Computed values

1. gaseous hexafluorobutadiene (C4F6), C atom (bonded to 2 C and F; one of 2 alike), isolated molecule: PBEsol ΔSCF on r²SCAN+rVV10 geometries core-level C 1s binding energy (from the vacuum level, calibrated to one measured line) 294.10 eV, core-level C 1s binding-energy shift (relative to C bonded to 4 H in gaseous CH4) 3.26 eV
2. interstitial O near the Si(001)/Si4O5N2 interface, 5.0 Å into the amorphous Si4O5N2 from interface 2, bonded to 1 N + 1 Si at charge 0, bonded to 2 Si at charge -2: HISS (remark: one site in one model; a metastable level in HSE06; not converged with the cell's size; its depth differs with its charge; the same calculation in HSE06 missed its lab check) transition level above valence band of Si (0/-1) 1.08 eV, transition level above valence band of Si (-1/-2) 0.59 eV
3. clean TiN(100) surface, surface Ti atom (bonded to 5 N, and to Cl of the adsorbate; 0.1 Å below the adsorbate-free surface's top heavy atom; one of 3 alike) beside intact adsorbed SiHCl3, coverage 0.86 per nm²: r²SCAN ΔSCF on r²SCAN+rVV10 geometries (remark: its lab check passed, but had no case like this; its calibration, in a metal, may not carry over; at best metastable, as a reacted form is lower) core-level Ti 2p3/2 binding energy (from the Fermi level, calibrated to one measured line) 454.73 eV
4. amorphous mixed oxide of indium, gallium and zinc in the atomic proportions 5:1:6, Zn atom (bonded to 3 O and 1 H; to 4 O without the defect; 1.99 Å from the defect) at an O vacancy holding one H (charge +1; as H on metal; the missing O was bonded to 2 In and 2 Zn; nearest metals Zn at 2.0 Å, In at 2.2 Å, Zn at 2.2 Å, In at 2.3 Å and Ga at 3.7 Å): r²SCAN (remark: not checked against measurements; a learned potential made the glass; without the cell's charged background, about 0.2 eV higher per unit of positive charge; with the core hole its sign may differ) initial-state Zn 1s binding-energy shift (relative to its element's mean in the defect-free film) 0.69 eV, initial-state Zn 1s binding-energy shift (relative to the same atom without the defect) 0.82 eV
5. reaction RuCp2* → Ru(cyclo[CCHCHCHCH])(Cp)* + H* on Ru(0001): RPBE//rev-vdW-DF2 energy of the transition state relative to the gas-phase reactant 0.73 eV
6. unsupported 5-cation-layer ZrO2 (-111) slab cleaved from the monoclinic P21/c phase, with 3 H2O taken up on each face per 44 Å² cell: r²SCAN+rVV10 (remark: the same calculation in HSE06 missed its lab check; sensitive to the arrangement of H; the k-mesh can miss a band edge) ionisation energy (from the bulk band edge, mean of both faces) 6.21 eV
7. adsorbed HBr on rutile TiO2(110) after chlorination to 2.6 terminal plus 2.6 bridging Cl per nm², coverage 0.87 per nm², intact: r²SCAN+rVV10 (remark: at best metastable, as a reacted form is lower in r2SCAN+rVV10) deformation energy of the surface 0.12 eV, deformation energy of the adsorbate 0.01 eV, interaction energy of the deformed adsorbate and surface -0.70 eV, nonlocal dispersion term of the adsorption energy -0.23 eV, zero-point energy change on adsorption 0.04 eV, highest harmonic wavenumber of the adsorbate 2331 cm-1
8. gaseous Ru(O2CH)3, name: tris(formato)ruthenium: B2GP-PLYP-D3(BJ)//ωB97X-D3(BJ) (remark: not checked against measurements) vertical ionization energy 9.05 eV, adiabatic ionization energy 8.85 eV, vertical electron affinity 1.96 eV, adiabatic electron affinity 2.25 eV, anion vertical detachment energy 2.56 eV